[RPBE//r2SCAN+rVV10] Si0.5Ge0.5(100)-(2×1):H (one H per dimer atom), etch step (*Ge)(*GeH)(*Si)SiF + HF(g) → (*GeH)(*Si)SiF2 + *GeH (HF breaking the Si-Ge back bond), initial d(Si–F) = 1.61 Å, d(Si–Si) = 2.36 Å, d(Si–Ge) = 2.39 and 2.46 Å at the reacting Si, 2.39 Å bond cleaved, 1.22 nm² supercell (remark: not checked against measurements; one random arrangement of the alloy): adsorption energy before reaction (negative if bound) = -0.07 eV, reaction energy (from the separated reactants to the product) = -0.17 eV
[rev-vdW-DF2//r2SCAN+rVV10] a-SiO2 with 4.1 OH/nm², reaction O-SiH2(NHtBu)* + H2O → O-SiH2(OH)* + tBuNH2 (co-reactant's ligand exchange; following O-H* + SiH2(NHtBu)2 → O-SiH2(NHtBu)* + tBuNH2; the grafted Si is bonded to one O of the surface), in-plane supercell area 1.45 nm² (remark: not checked against measurements; one patch of a glass that a learned potential made): adsorption energy before reaction (negative if bound) = -0.45 eV, reaction energy (from the separated reactants to the separated products) = -0.20 eV